Computed values

Compound & Symmetry & Case & Functional & Volume [Å³ per atom] \\
\hline
Ga1 In1 P2 & P$\bar{4}$m2, No. 115 & SL with (m, n) = (4, 4) & PET-OMAD-S (machine-learned potential) & 22.7 \\
Cd2 Cs2 Sn1 Te4 & C2/m, No. 12 & uniaxially strained by -2% along [100] & MACE-MPA-0 (machine-learned potential) & 39.9 \\